## GaSbSe<sub>3</sub>, nanosheet
DFT (PBEsol) results
heat of formation: -0.32 eV atom⁻¹

## B4Al4N5P3 in Pm
RPBE results
remark: doubtful: it includes the strain energy of another functional's geometry
heat of formation: -0.49 eV atom⁻¹

## CaPbSn2O6 in P4/mmm
SevenNet-0 (machine-learned potential) results
heat of formation: -1.76 eV atom⁻¹

## WPt in Pmma
DFT (r2SCAN) results
heat of formation: -0.24 eV atom⁻¹

## FeTaS<sub>4</sub> in Cmmm
SevenNet-l3i5 (machine-learned potential) results
heat of formation: -0.55 eV atom⁻¹

## Cs<sub>4</sub>BiTaCl<sub>12</sub> in R-3m
MACE-MPA-0 (machine-learned potential) results
remark: doubtful: it relaxed to a cell whose proportions differ from the given one's by over 8%
heat of formation: -1.74 eV atom⁻¹

## RbLiTe2 in P63/mmc
DFT (PBE) results
heat of formation: -0.67 eV atom⁻¹

## Li<sub>4</sub>In<sub>2</sub>PbSn in R-3m
r2SCAN+D3(BJ) results
remark: doubtful: it includes the strain energy of another functional's geometry
heat of formation: -0.35 eV atom⁻¹

## InScAl<sub>2</sub>N<sub>4</sub> in P-42m
DFT (PBEsol) results
heat of formation: -1.08 eV atom⁻¹

## KLiCrCl<sub>6</sub> in F-43m
DFT (PBEsol) results
heat of formation: -1.30 eV atom⁻¹

## WAs<sub>2</sub> in I4/mmm
DFT (r2SCAN) results
remark: doubtful: it includes the strain energy of another functional's geometry
heat of formation: 0.28 eV atom⁻¹

## Pb<sub>2</sub>SnSe<sub>3</sub> in Cmmm
optB88-vdW results
remark: doubtful: it includes the strain energy of another functional's geometry
heat of formation: -0.54 eV atom⁻¹